Computed values

formula; space group; theory; longest distance from Rh to its first shell of neighbours [Å]
MgRh₄Al₃; Cmmm, No. 65; DFT-r2SCAN; 3.095
Mo₂RhNi; Pmmn, No. 59; DFT-r2SCAN; 2.797